Formula & Symmetry & System & Method & Result \\
\hline
Pd$_{2}$Se$_{3}$ & R$\bar{3}$m & under 2 GPa pressure & HSE06 & electronic DOS in a window of about ±0.2 eV centered on the Fermi energy 0.426 states/eV per atom \\
LiTi & P4/nmm & - & PBEsol & density ρ 2.531 g cm⁻³; average nearest-neighbor distance 2.756 angstrom; cell parameter a 2.791 angstrom; lattice constant c 9.230 angstrom; mean Li-site bond distance (CN = 12) 3.029 angstrom \\
Al$_{4}$Rh$_{3}$Pt & Im$\bar{3}$m & - & HSE06 & average volume per atom 13 Å^3/atom \\
C$_{8}$H$_{9}$N$_{3}$O$_{2}$Se$_{2}$ & P$\bar{1}$ & - & rVV10 & heat of formation 0.0 eV/atom \\
MgCaC$_{2}$N$_{4}$ & R$\bar{3}$m & - & GW (G₀W₀@r2SCAN) & theoretical E$_{g}$^dir 5.942 eV \\
TiScP$_{2}$ & P4/mmm & - & PET-OMAD-S (machine-learned potential) & heat of formation -1.3 eV/atom \\
wurtzite boron monophosphide & - & strained +6.75% in shear between [1$\bar{1}$00] and [11$\bar{2}$0] & PBEsol & strain energy 28.73 meV/atom; tangential stress 11.79 GPa \\
Cr2Ru & Fd-3m & at 4.5 GPa & PBEsol+DMFT & highest long-lived on-site d-electron moment in the paramagnetic (PM) phase 0.157 μ_B; largest instantaneous d-electron local moment 1.914 μ_B; effective mass enhancement 1.229 \\